| formula | space group | system | theory | remark | result |
|---|---|---|---|---|---|
| CoSb2-type RhP₂ (100) | - | 10.6 Å slab | HISS | - | ionization potential (IP) 5.77 eV |
| Ni1 Pd3 Rh8 Ti4 | #139 | - | r²SCAN | - | formation energy from the elements -0.63 eV per atom |
| Co1 Te1 Y3 (010) | #11 | 3.9 Å slab | HSE | doubtful: it includes the strain energy of another functional's geometry | surface energy γ 0.99 J/m^2 |
| Fe2 Ni2 Pd1 Pt1 | #123 | - | HSE | - | calculated band gap 0.00 eV |
| Ta2IrAl3 | P63/mmc | - | HSEsol+SOC | - | density of electronic states g(E) within roughly 0.4 eV on either side of the Fermi level 0.394 states/eV per atom |
| TiTa2Mo3 | P4/mmm | (110) surface, 9.0 Å film | v2-sregTM | - | work function Φ 4.69 eV |
| S3 Se5 Ta4 | #8 | - | r2SCAN+D3(BJ) | - | formation energy from the elements -1.04 eV per atom |
| Pt4 Ru1 | #87 | - | GGA-PBEsol | - | density of electronic states g(E) within roughly 0.4 eV on either side of the Fermi level 1.330 states/eV per atom |
| Ni2 Pd1 | #164 | - | r²SCAN | - | density of electronic states g(E) within roughly 0.2 eV on either side of the Fermi level 1.009 states/eV per atom; spin polarization near EF -66.78 %; maximum spin magnetic moment on a single atom 0.946 μ_B |
| Mo3 Se10 W2 | - | P on the Se site (PSe) (site 2 of 5) in a sheet, on 1 of 20 sublattice sites | HSE | - | calculated largest gap near EF 1.127 eV; calculated energy separation between the highest filled and lowest empty states 0.474 eV; net magnetic moment of the simulation cell (spin only) 1 μ_B |
| O8 Si3 Ti1 | #143 | N on the O site (NO) (site 3 of 4), on 1 of 24 sublattice sites | r²SCAN | - | substitutional energy 5.70 eV |
| Pd3Sn | I4/mmm | (100) surface, 6.1 Å film | r2SCAN+SOC | doubtful: it includes the strain energy of another functional's geometry | surface energy γ 1.40 J/m^2 |